With LAK on r2SCAN geometries, we obtain for an O atom (bonded to 2 Ga and 2 Zn; to 2 Ga and 1 Zn without the defect; 3.08 Å from the defect) at an O vacancy (charge +2; the missing O was bonded to 1 In and 2 Ga; nearest metals Ga at 2.2 Å, In at 2.6 Å, Ga at 3.0 Å, Zn at 3.4 Å and In at 3.5 Å) in amorphous In-Ga-Zn oxide (In:Ga:Zn = 1:3:2) (remark: such values missed their lab check; a learned potential made the glass; includes a lasting rearrangement of the glass) a quadrupole coupling C_Q of ¹⁷O of 4.28 MHz. Calculations on the gas-phase reaction Hf(CH3O)(MeCp)2(CH3) + SiH3NHSiH3 → Hf(N(SiH3)2)(CH3O)(MeCp)(CH3) + MeCpH (second reactant: a molecular model of an imide bridge; surface modeled: silicon nitride; MeCpH: 1-methylcyclopentadiene) with r2SCAN-D4//ωB97X-D3(BJ) (remark: not checked against measurements) yield an activation enthalpy at 298 K (from separated reactants, singlet path) of 95.5 kJ/mol. Calculations on a Cl atom (bonded to Si of the surface; one of 2 alike) of reacted Cl2 (split into 2 × Cl (on Si)) on pristine (010) facet of Pnma NiSi (smallest lattice constant b) (at a coverage of 0.89/nm²) with r2SCAN on r2SCAN+rVV10 geometries (remark: the thin slab distorts; the surface is metastable, as it has a lower form; other products may be lower) yield a Bader charge of Cl (ground state) of -0.76 e, a Bader charge of Cl (with the core hole, counting its charge) of -0.08 e and an adsorbate's gain of Bader electrons with the core hole (which overstates the charge transfer) of 0.34. Calculations on H2 adsorbed on Sc/Si-terminated ScSi(010) (axes c < a < b) with RPBE//rev-vdW-DF2 (remark: the same calculation in rev-vdW-DF2 missed its lab check on binding energies) yield a harmonic free energy of adsorption at 10 Pa (200 °C) of 0.83 eV, a harmonic free energy of adsorption at 10 Pa (300 °C) of 1.01 eV and a harmonic free energy of adsorption at 10 Pa (400 °C) of 1.18 eV. Calculations on a single Ir adatom on bare MgO(100) with r2SCAN+rVV10 yield a distance to the nearest O atom (at its lowest site) of 1.98 Å, a height above the clean surface's outermost atom (at its lowest site) of 1.96 Å, a Bader charge (at its lowest site) of -0.35 e and a magnitude of its Hirshfeld spin moment (at its lowest site) of 1.00 μB. Calculations on Ru substituting for Al at the (110) antiphase boundary in IrAl in Pm-3m, cubic (1/2[1-11] shift, after a sideways translation away from the ideal geometry) with r2SCAN (remark: not checked against measurements; the guest's magnetic state differs between sites) yield a segregation energy (on the site nearest the fault plane, negative if bound) of -0.729 eV. With HSE06, we obtain for Si on C's site next to interstitial H in C in Fd-3m (in its lowest form at each charge) a lowest principal value of the elastic dipole (positive if it expands the crystal) (charge +1, Fermi level at the valence band top) of 30.9 eV, a middle principal value of the elastic dipole (positive if it expands the crystal) (charge +1, Fermi level at the valence band top) of 31.5 eV and a highest principal value of the elastic dipole (positive if it expands the crystal) (charge +1, Fermi level at the valence band top) of 49.4 eV. Calculations on P21/c HfO2 with 12.5% of the cations replaced by Gd and 12.5% by Nb (fully relaxed, single Hf24Gd4Nb4O64 SQS) with HSE06 (remark: not checked against measurements; 4f levels left out) yield a theoretical band gap (counting any defect levels) of 4.44 eV. With r2SCAN+rVV10, we obtain for polar orthorhombic (Pca21) Hf0.5Zr0.5O2 with Ga on 6.25% of the cation sites and compensating vacancies on 1.56% of the O sites ((001) film at -3% biaxial strain, one quasi-random Hf15Zr15Ga2O63 cell, single domain, axis 1 the long one and 3 along the polarization as counted from fluorite) (remark: not checked against measurements; functionals disagree widely) a piezoelectric constant e33 of -0.02 C/m². Calculations on a pair of neutral Se and Hf atoms in vacuum (lowest unrestricted SCF solution located) with scalar-relativistic Hartree-Fock (remark: unlike r2SCAN's) yield a net number of unpaired spins (1.1 Å apart) of 4 and a net number of unpaired spins (1.4 Å apart) of 4. With PBE0-D3(BJ)//ωB97X-D3(BJ), we obtain for F atom loss from gaseous RuF2(OH) to form RuF(OH) (remark: not checked against measurements) a bond dissociation energy at 0 K of 3.50 eV. With PBEsol, we obtain for the band of the symmetric C-H stretch of CH3 bonded to C (3 modes per cell) at the reacting site before the step O-H* + O-Hf(NEtMe)3* → (O)2Hf(NEtMe)2* + HNEtMe (earlier: Hf(NEtMe)4 binds at O-H and loses NEtMe as HNEtMe) on amorphous SiO2 with 4.1 OH/nm² (simulation cell of 1.5 nm²) (remark: one small patch, and a learned potential made the glass) a mean length of the stretching bonds of 1.105 Å.